DFT results

Calculations on an inhibitor layer of iodoethane (bound by EtI → C2H5* + I*) on amorphous HfO2 film surface with an areal OH density of 6.7/nm² (lateral cell area: 1.19 nm²) with rev-vdW-DF2//r²SCAN+rVV10 (remark: r2SCAN+rVV10 missed its lab check on layers' densities and losses; one patch of a glass that a learned potential made) yield a saturation density of molecules, until sites are exhausted or further molecules bind over 0.5 eV more weakly than the first of 1.7 molecules per nm².

Calculations on an inhibitor layer of 1,2-ethanedithiol (bound by ethanedithiol → C2H5S2* + H*, opening a bond of the surface) on amorphous SiO2 film surface with an areal OH density of 4.1/nm² (lateral cell area: 1.45 nm²) with optB88-vdW//r²SCAN+rVV10 (remark: r2SCAN+rVV10 missed its lab check on layers' densities and losses; one patch of a glass that a learned potential made; sensitive to the site; the slab has a lower form; this layer may not form) yield a saturation density of molecules, until sites are exhausted or further molecules bind over 1.3 eV more weakly than the first of 3.4 molecules per nm².

Calculations on an inhibitor layer of (diethylamino)trimethylsilane (bound by SiMe3(NEt2) → SiC7H18N* + ½ H2) on bare (0001) face of ruthenium (lateral cell area: 1.57 nm²) with r²SCAN+rVV10 (remark: this method missed its lab check on layers' densities and losses) yield a saturation density of molecules, until sites are exhausted or further molecules bind over 1.0 eV more weakly than the first of 1.9 molecules per nm².

Calculations on an inhibitor layer of dichlorodimethylsilane (bound by SiMe2Cl2 + H* → SiC2H6Cl* + HCl) on amorphous Al2O3 with 7.2 OH per nm² (1.11 nm² cell) with r²SCAN+rVV10 (remark: this method missed its lab check on layers' densities and losses; one patch of a glass that a learned potential made; the slab has a lower form) yield a saturation density of molecules, until sites are exhausted or further molecules bind over 1.0 eV more weakly than the first of 3.6 molecules per nm².

With RPBE//r²SCAN+rVV10, we obtain for an inhibitor layer of (dimethylamino)trimethylsilane (bound by SiMe3(NMe2) → SiC5H14N* + ½ H2) on bare TiN(100) (1.78 nm² cell) (remark: r2SCAN+rVV10 missed its lab check on layers' densities and losses; its electronic state is in doubt; this layer may not form) a saturation density of molecules, until sites are exhausted or further molecules bind over 0.5 eV more weakly than the first of 1.7 molecules per nm².

Calculations on an inhibitor layer of phenol (bound by phenol → C6H5O* + ½ H2) on bare (110) face of tungsten (lateral cell area: 1.48 nm²) with rev-vdW-DF2//r²SCAN+rVV10 (remark: r2SCAN+rVV10 missed its lab check on layers' densities and losses) yield a saturation density of molecules, until sites are exhausted or further molecules bind over 2.0 eV more weakly than the first of 2.7 molecules per nm².

Calculations on an inhibitor layer of 1,2,4-triazole (bound by triazole + NH2* → C2H2N3* + NH3) on amorphous Si3N4 film surface with NH2 and NH site densities of 4.3 and 4.3 nm⁻², respectively (lateral cell area: 1.16 nm²) with ωB97M-V//r²SCAN+rVV10 (remark: r2SCAN+rVV10 missed its lab check on layers' densities and losses; one patch of a glass that a learned potential made; the slab has a lower form; this layer may not form) yield a saturation density of molecules, until sites are exhausted or further molecules bind over 0.6 eV more weakly than the first of 4.3 molecules per nm².

Calculations on an inhibitor layer of FC6H4NH2 (bound by FC6H4NH2 → C6H5NF* + ½ H2) on bare Cu(111) (1.48 nm² cell) with r²SCAN+rVV10 (remark: this method missed its lab check on layers' densities and losses; the full layer is unfavourable at 200 °C and 100 Pa) yield a saturation density of molecules, until sites are exhausted or further molecules bind over 0.5 eV more weakly than the first of 5.4 molecules per nm².